With r²SCAN, we obtain for Y4NiPd3Si2 [Cm] a Ni–neighbour distance averaged over the 10 closest atoms of 2.797 angstrom and a Pd–neighbour distance averaged over the 10 closest atoms of 2.852 angstrom.
With r²SCAN, we obtain for Al4Ni3CuRh4 [Amm2] a Ni–neighbour distance averaged over the 10 closest atoms of 2.740 angstrom.